the gas-phase dissociation AlMe2Br → AlMeBr + CH3
functional: PBE0-D3(BJ)//ωB97X-D3(BJ)
remark: not checked against measurements
BDE at 0 K: 3.37 eV

a 2-atom Sb cluster on α-cristobalite SiO2(101) with 4.9 single silanols per nm², lowest form found, unreacted with the surface
functional: HSE06+D3(BJ)//r2SCAN+rVV10
remark: the same calculation in r2SCAN+rVV10 missed its lab check
energy gain per atom on clustering of isolated adatoms (positive if clustering is favorable): 1.39 eV
dissociation energy for loss of one atom as an isolated adatom: 2.77 eV
cohesive energy per atom of the adsorbed cluster, including its bonding to the surface, vs. free atoms (positive = bound): 1.69 eV

hydrogen-terminated germanium (111) with one Ge-H bond per top-layer atom, etch step (*Ge)2GeF2 + HF(g) → (*Ge)GeF3 + *GeH (HF breaking the Ge-Ge back bond; once the site has reacted with 1 HF), A_cell = 1.25 nm²
functional: r2SCAN+rVV10
Ge-F distance at the transition state (a bond that the reaction forms): 1.97 Å
Ge-H distance at the transition state (a bond that the reaction forms): 1.78 Å
fluorine–hydrogen separation in the transition state for the bond that breaks: 1.20 angstrom
scissile Ge–Ge bond length in the transition-state geometry: 2.96 angstrom
TS imaginary frequency (lower bound): 845 cm^-1

the reaction Ti(N(CH3)2)(NH)* → Ti(N(CH3)2)N* + H* on N/Ti-terminated TiN(100)
functional: r2SCAN+rVV10//rev-vdW-DF2
remark: the same calculation in rev-vdW-DF2 missed its lab check; the barrier may be too low, as DFT didn't follow the whole path
activation barrier relative to the adsorbed reactant: 1.01 eV

N vacancy close to the Si(001)/Si2N2O interface, 1.4 Å into the amorphous Si2N2O from interface 1, total charge +2, reaction: H in the N vacancy → the vacancy + H on a nearby anion
functional: DFT-r2SCAN
remark: one path at one site in one model; the products have a lower arrangement; not checked against measurements
barrier height for the reverse reaction: 0.57 eV
reaction energy (negative = exothermic): 0.89 eV

gas-phase reaction Si(OMe)3(OAc) → Si(OMe)3 + OAc
functional: ωB97M-V//PBE0-D3(BJ)
remark: not checked against measurements
ΔH_diss(298 K) of the bond: 541.0 kJ/mol
ΔG_rxn at 298 K and 1 bar: 483 kJ/mol
ΔG_rxn at 500 K and 1 bar: 443 kJ/mol
ΔG_rxn at 700 K and 1 bar: 404 kJ/mol

melt-quenched amorphous InGaZnO4 (quench rate 3 K/ps), O atom (bonded to 1 In, 1 Ga and 1 Zn; 2.77 Å from the defect) at an O vacancy holding one H (charge +1; as H on metal; the missing O was bonded to 2 Ga and 1 Zn; nearest metals Ga at 1.7 Å, Zn at 1.8 Å, Ga at 2.1 Å, Zn at 3.6 Å and In at 3.6 Å)
functional: LAK on r2SCAN geometries
remark: such values missed their lab check; a learned potential made the glass; includes a lasting rearrangement of the glass
NQCC C_Q for ¹⁷O: 3.11 MHz

clean InP(110), C atom (bonded to 3 H and C) of intact adsorbed acetic acid, at a coverage of 0.68/nm²
functional: PBEsol ΔSCF on r2SCAN+rVV10 geometries
remark: its lab check passed, but had no case like this
C 1s XPS binding energy referred to the vacuum level of the surface before adsorption and calibrated to a single measured peak: 290.68 eV